r²SCAN gives the (102) surface plane of AlCu16B15Se32 (I-4, No. 82) a surface energy per unit area of 0.4 J m⁻².